Q: What does HSE06 ΔSCF on r2SCAN+rVV10 geometries give for a Cl atom (in Cl3HOTa; bonded to Ta; Cl-Ta 2.26 Å) of the adsorbed product of the step O-TaCl4* + H2O → O-TaCl3(OH)* + HCl (earlier: TaCl5 binds at O-H and loses Cl as HCl) on SiO2(101) (α-cristobalite, single SiOH: 4.9 nm⁻²) (θ = 0.61 nm⁻²) (remark: its lab check passed, but had no case like this; the product may have lower forms)?
A: The Cl 2p3/2 binding energy (referenced to the vacuum level of the adsorbate-free surface, calibrated to one measured line) is 205.56 eV.

Q: What does r2SCAN with semicore states give for a Ga atom (bonded to 5 O at 1.83 to 2.18 Å) in amorphous InGaZnO4 of low density (5.53 g/cm³) (defect-free, quenched sample 2) (remark: such values missed their lab check; a learned potential made the glass)?
A: The NQCC C_Q for Ga-71 is 21.9 MHz.